First-principles data

SiC2H3F3 in Pma2; r2SCAN+rVV10; atomic volume 10.5 Å³/atom
HgBeSe2 in I-42d; r2SCAN+rVV10; atomic volume 22.0 Å³/atom